amorphous In-Zn oxide (In:Zn = 5:1), In atom (bonded to 4 O; to 5 O without the defect; 3.39 Å from the defect) at an O vacancy (charge +2; the missing O was bonded to 2 In and 1 Zn; nearest metals Zn at 2.1 Å, In at 2.5 Å, In at 2.5 Å, Zn at 2.6 Å and In at 3.4 Å) | r²SCAN (remark: such values missed their lab check, which had only other elements; a learned potential made the glass; the sign means little, as η is near 1) | ¹¹⁵In NQCC (C_Q): 153 MHz | asymmetry ηQ of the quadrupole coupling tensor: 0.95
amorphous In-Ga-Zn oxide (In:Ga:Zn = 10:1:1), In atom (bonded to 5 O; to 6 O without the defect; 2.39 Å from the defect) at an O vacancy (charge +2; the missing O was bonded to 4 In; nearest metals In at 2.1 Å, In at 2.4 Å, In at 2.4 Å, In at 2.7 Å and In at 3.6 Å) | LAK on r2SCAN geometries (remark: such values missed their lab check, which had only other elements; a learned potential made the glass) | ¹¹⁵In NQCC (C_Q): -189 MHz